Simulation summary

- Ir(CH₂CHCH₂)₃* → Ir(CH₂CHCH₂)₂(CH₂CHCH)* + H* on Ir(111) precovered with 1.9 CH₂CHCH₂/nm², slab cell with a surface area of 1.61 nm²: r2SCAN+rVV10//rev-vdW-DF2 (remark: the same calculation in rev-vdW-DF2 missed its lab check on clean surfaces' barriers) activation barrier from the adsorbed reactant 0.78 eV
- HCOOH(a) → COOH(a) + H(a) on Ru(101̄5) precovered with 0.6 p-cymene/nm², 1.69 nm² cell, cymene: p-cymene: optB88-vdW//rev-vdW-DF2 (remark: the same calculation in rev-vdW-DF2 missed its lab check on clean surfaces' barriers; an adsorbed state may be short-lived; the search may have missed a lower arrangement of the layer) activation barrier from the adsorbed reactant 0.40 eV
- Cu(hfac)(cod)* → Cu(cyclo[CCH₂CH₂CHCHCH₂CH₂CH])(hfac)* + H* on the Al-terminated θ-CuAl₂(001) surface with 1.6 CH₃CH(CH₂)CH₃ nm⁻² preadsorbed, 1.83 nm² cell, cod: 1,5-cyclooctadiene, hfac: hexafluoroacetylacetonate: rev-vdW-DF2 (remark: this method missed its lab check on clean surfaces' barriers; the surface itself rearranges; an adsorbed state may be short-lived; it may split as it lands; the layer has a lower arrangement that the search missed; the barrier may be too high, as the path starts above the reactants' lowest state; the barrier may be too low, as DFT didn't follow the whole path) activation barrier from the adsorbed reactant 1.05 eV